Calculated properties

(100)-oriented Al4 Co1 Ni2 surface in C2/m, monoclinic, 8.8 Å film; r2SCAN (remark: doubtful: the k-mesh, or the interpolation on it, may be too coarse); work function Φ: 4.30 eV
Ca1 H4 K1 Rb1 in I4mm, tetragonal; HSE06; volume per atom: 20.6 Å³ per atom
IrNi3B2 in C2/m, (001) surface, 12.0 Å film; PBEsol; DOS within ~0.2 eV of E_F: 0.587 states/eV per atom
Ir3 Ru3 W2 in Pm, monoclinic, palladium dopant on an iridium site (site 3 of 3), 1 in 12; r2SCAN+SOC; DOS within ~0.4 eV of E_F: 0.503 states/eV per atom
PdSe in R3m, (11-20) surface, 15.9 Å film; rMS-RPBEl; DOS within ~0.2 eV of E_F: 0.376 states/eV per atom
Al1 Bi1 Se1 in P2₁/m, monoclinic, isolated sheet, 1 layer; GAM (remark: doubtful: it includes the strain energy of another functional's geometry); formation energy per atom: 0.04 eV/atom
(010)-oriented Cl3 Cs1 K2 surface in Immm, orthorhombic, 13.1 Å film; optPBE-vdW (remark: doubtful: it includes the strain energy of another functional's geometry); γ_surf: 0.18 J m-2
Ag4 Ca1 La1 Mg2 in R-3m, rhombohedral; LDA; DOS within ~0.4 eV of E_F: 0.559 states/eV per atom